Calculated properties

With DFT-r2SCAN, we obtain for Hf2Fe3Si in P63/mmc a nearest-neighbour spacing d(Fe–Fe) of 2.42 angstrom, a minimum iron–silicon bond distance d$_{min}$ of 2.48 angstrom and a minimum hafnium–iron bond distance d$_{min}$ of 2.89 angstrom.
With DFT-r2SCAN, we obtain for CoLaGe$_2$ in #63 a minimum cobalt–germanium bond distance d$_{min}$ of 2.33 angstrom and a minimum lanthanum–germanium bond distance d$_{min}$ of 3.18 angstrom.
With DFT-r2SCAN, we obtain for GdLiSi in #189 a minimum lithium–silicon bond distance d$_{min}$ of 2.69 angstrom and a minimum gadolinium–silicon bond distance d$_{min}$ of 3.00 angstrom.
With DFT-r2SCAN, we obtain for Zr5Co2Bi2 in Cmce a minimum zirconium–cobalt bond distance d$_{min}$ of 2.65 angstrom and a minimum zirconium–bismuth bond distance d$_{min}$ of 3.08 angstrom.
With DFT-r2SCAN, we obtain for Mn$_3$Y$_2$Ge$_5$ in #72 a minimum manganese–germanium bond distance d$_{min}$ of 2.39 angstrom and a minimum yttrium–germanium bond distance d$_{min}$ of 2.97 angstrom.
With DFT-r2SCAN, we obtain for Fr$_3$SeF$_7$ in #127 a minimum selenium–fluorine bond distance d$_{min}$ of 1.94 angstrom and a minimum francium–fluorine bond distance d$_{min}$ of 3.05 angstrom.
With DFT-r2SCAN, we obtain for FeCr$_3$V$_4$ in #123 a minimum vanadium–chromium bond distance d$_{min}$ of 2.54 angstrom and a minimum vanadium–iron bond distance d$_{min}$ of 2.54 angstrom.
With DFT-r2SCAN, we obtain for VCr$_2$S$_4$ in #8 a minimum chromium–sulfur bond distance d$_{min}$ of 2.34 angstrom and a minimum vanadium–sulfur bond distance d$_{min}$ of 2.38 angstrom.